Simulation summary

Task: estimate the r²SCAN result for ordered Zr0.5Ti0.5N (P4/mmm) (remark: doubtful: it includes the strain energy of another functional's geometry).
Answer: mixing energy relative to TiN and ZrN in the Fm-3m structure 76.27 meV/atom